crystal & case & method & G0W0-corrected r2SCAN minimum direct band gap [eV] & E$_{g}$,dir − E$_{g}$ (G0W0 on r2SCAN) [eV] \\
\hline
cubic antiperovskite ClNa$_{3}$O & start: r²SCAN & G0W0 from r2SCAN & 4.86 & 0.00 \\